Computed values

r²SCAN gives CaBi2PtO6 (space group R3) a principal component of the electric field gradient at the calcium site of 1.52 ×10²¹ V/m², an electric field gradient asymmetry η at the calcium nucleus of 0.00, a magnitude of e²qQ/h at the Ca site of 1.50 MHz and a highest NQR transition frequency for Ca of 0.321 MHz.

r²SCAN gives InPt2SrSb (space group P2_1/m, No. 11) a principal component of the electric field gradient at the strontium site of 2.62 ×10²¹ V/m², an electric field gradient asymmetry η at the strontium nucleus of 0.72, a magnitude of e²qQ/h at the Sr site of 19.3 MHz, a highest NQR transition frequency for Sr of 3.08 MHz, a principal component of the electric field gradient at the indium site of -1.34 ×10²¹ V/m² and an electric field gradient asymmetry η at the indium nucleus of 0.89.

r²SCAN gives Rh2SrB2 (space group Fddd, No. 70) a principal component of the electric field gradient at the boron site of 1.04 ×10²¹ V/m², an electric field gradient asymmetry η at the boron nucleus of 0.96, a magnitude of e²qQ/h at the B site of 1.02 MHz and a highest NQR transition frequency for B of 0.584 MHz.

r2SCAN+rVV10 predicts that AuBaSb (space group I4_1md, No. 109) has a principal component of the electric field gradient at the barium site of 3.82 ×10²¹ V/m², an electric field gradient asymmetry η at the barium nucleus of 0.99, a magnitude of e²qQ/h at the Ba site of 21.8 MHz, a highest NQR transition frequency for Ba of 12.5 MHz, a principal component of the electric field gradient at the antimony site of -26.5 ×10²¹ V/m² and an electric field gradient asymmetry η at the antimony nucleus of 0.13.

r²SCAN predicts that Pd8TeSe2 (space group C2/m, No. 12) has a principal component of the electric field gradient at the tellurium site of 14.7 ×10²¹ V/m², an electric field gradient asymmetry η at the tellurium nucleus of 0.96, a principal component of the electric field gradient at the selenium site of 2.02 ×10²¹ V/m² and an electric field gradient asymmetry η at the selenium nucleus of 0.58.

r²SCAN gives Nb2V4Ga3N3 (space group C2/c) a principal component of the electric field gradient at the niobium site of 0.62 ×10²¹ V/m², an electric field gradient asymmetry η at the niobium nucleus of 0.91, a magnitude of e²qQ/h at the Nb site of 4.77 MHz and a highest NQR transition frequency for Nb of 0.739 MHz.

r2SCAN+rVV10 gives TiZnFr2S4 (space group Fddd, No. 70) a principal component of the electric field gradient at the titanium site of 0.45 ×10²¹ V/m², an electric field gradient asymmetry η at the titanium nucleus of 0.06, a magnitude of e²qQ/h at the Ti site of 2.69 MHz, a highest NQR transition frequency for Ti of 0.576 MHz, a principal component of the electric field gradient at the sulfur site of 5.42 ×10²¹ V/m² and an electric field gradient asymmetry η at the sulfur nucleus of 0.11.

r²SCAN gives K2GeTe3O12 (space group R-3m, No. 166) a principal component of the electric field gradient at the potassium site of 0.35 ×10²¹ V/m², an electric field gradient asymmetry η at the potassium nucleus of 0.00, a magnitude of e²qQ/h at the K site of 0.512 MHz, a highest NQR transition frequency for K of 0.256 MHz, a principal component of the electric field gradient at the germanium site of -0.59 ×10²¹ V/m² and an electric field gradient asymmetry η at the germanium nucleus of 0.00.